Calculated properties

Q: What does HSE give for BeCdTe2(100) [Pmc21] (BeTe termination above CdTe, from the bulk band edges)?
A: The electron affinity is 3.23 eV.

Q: What does HSE give for AgAl2CuTe4(101) [I-4] (Cu termination above Te, from the bulk band edges)?
A: The electron affinity is 3.35 eV.

Task: estimate the r²SCAN result for In3S5Tl(001) [C2/m] (half a plane of In termination above S, from the bulk band edges).
Answer: electron affinity 3.79 eV

Q: What does r2SCAN+rVV10 give for CdC10N2H8I2(061) [Cmmm] (2 H (out of CdC2N2H4) termination above 2 H, half a plane of C8I2, CdC2N2H2 (out of CdC2N2H4) and 2 H, from the bulk band edges)?
A: The electron affinity is 3.46 eV.

Q: What does r²SCAN give for CuO6Sr2W(112) [I4/m] (half a plane of O termination above O, from the bulk band edges)?
A: The electron affinity is 4.64 eV.

Task: estimate the HSE result for Cu2S2Se2SnZn(100) [Fmm2] (ZnSnSe2 termination above Cu2S2, from the bulk band edges).
Answer: electron affinity 4.85 eV

Q: What does HSE give for BaBi2O6(010) [Fddd] (BaBi2O6 termination above BaBi2O6, from the bulk band edges)?
A: The electron affinity is 4.99 eV.

Task: estimate the r²SCAN result for Cu2Se2SiTe2Zn(110) [C2] (half a plane of Zn termination above Se, from the bulk band edges).
Answer: electron affinity 4.45 eV

Q: What does r2SCAN+rVV10 give for the (001) surface of BaSnF4 [P4/nmm] (ending in Sn over 2 F, from the bulk band edges)?
A: The electron affinity is 2.21 eV.

Q: What does r²SCAN give for BaLu2O4(001) [Pnma] (O termination above BaO, from the bulk band edges)?
A: The electron affinity is 1.27 eV.

Q: What does HSE give for Ag2S4SrTi(010) [I222] (2 S termination above SrAg2Ti, from the bulk band edges)?
A: The electron affinity is 4.41 eV.

Task: estimate the r2SCAN+rVV10 result for F3O2Re(10-4) [P21/c] (O0.5F0.5 (out of ReO2F2) termination above Re0.5O0.5F0.5 (out of ReO2F2), half a plane of F, half a plane of F, Re0.5O1.5F1.5 (out of ReO2F2), ReO1.5F1.5 (out of ReO2F2) and F, from the bulk band edges).
Answer: electron affinity 5.41 eV

Q: What does r²SCAN give for AlGa3P4(001) [I-42m] (half a plane of Ga termination above 2 P, from the bulk band edges)?
A: The electron affinity is 3.34 eV.

Task: estimate the r²SCAN result for beta-Ca3N2(10-11) (Ca termination above N, Ca and N, from the bulk band edges).
Answer: electron affinity 1.81 eV

Measurements on O2Ti (anatase, I41/amd) find an electron affinity of 4.1 eV (conduction band minimum relative to vacuum).
Task: estimate the HSE result for anatase O2Ti(001) (O termination above Ti, from the bulk band edges).
Answer: electron affinity 4.27 eV

Q: What does HSE give for the (010) surface of CaMgB14 [Imma] (ending in B over B and 3 B, from the bulk band edges)?
A: The electron affinity is 3.31 eV.

Q: What does HSE give for monoclinic FOSc(100) (F termination above Sc, from the bulk band edges)?
A: The electron affinity is 2.25 eV.

Q: What does HSE give for Ag4Bi2O5(100) [Pnna] (O termination above Ag, from the bulk band edges)?
A: The electron affinity is 4.03 eV.

Task: estimate the r²SCAN result for Cs3HO8Se2(001) [P21/m] (O termination above Cs, from the bulk band edges).
Answer: electron affinity 1.67 eV

Q: What does r²SCAN give for the (010) surface of Cu2CdSiS4 [Pmn21] (ending in 2 S over 2 Cu, from the bulk band edges)?
A: The electron affinity is 3.77 eV.

Task: estimate the HSE result for As2STe2(10-14) [R-3m] (As termination above Te, from the bulk band edges).
Answer: electron affinity 4.20 eV

Task: estimate the r2SCAN+rVV10 result for the (100) surface of VTe4 [P4/mcc] (ending in Te over Te and V, from the bulk band edges).
Answer: electron affinity 4.48 eV

Task: estimate the HSE result for the (103) surface of Ge2SeS [P21/m] (ending in Se over S, from the bulk band edges).
Answer: electron affinity 4.08 eV

Measurements on Bi2O9SrTa2 (Cmc21) find an electron affinity of 3.4 eV (film, XPS).
Q: What does r²SCAN give for Bi2O9SrTa2(010) [Aea2] (SrO termination above 2 O, from the bulk band edges)?
A: The electron affinity is 1.01 eV.